DFT results

[r²SCAN] Sn on Si's site near the interface of pseudomorphic Si0.75Ge0.25 on Si(001), 2.0 Å into the Si from interface 1, at a site bonded to 4 Si (remark: one site in one model; shallow levels aren't counted): stable charge state for E_F from E_V to E_C in Si₀.₇₅Ge₀.₂₅ = 0.00 e